DFT results

We ran Boltzmann equation in r2SCAN on CdAl4Sb4S (space group Cm, #8) (temperature: 300) and found that its average κ_L (r2SCAN, 300 K) is 7.72 W/(m K), its minimum over directions of the lattice thermal conductivity κ_l at 300 K from r2SCAN Boltzmann transport is 6.32 W/(m K), its ratio of maximum to minimum directional lattice thermal conductivity at 300 K from the Boltzmann transport equation with the r2SCAN functional is 1.56, its average relative linewidth ⟨Γ/ω⟩ at 300 K from the r2SCAN phonon Boltzmann equation is 0.74 % and its wave-like tunneling fraction of the lattice thermal conductivity at 300 K from the Boltzmann transport equation with r2SCAN is 0.61 %.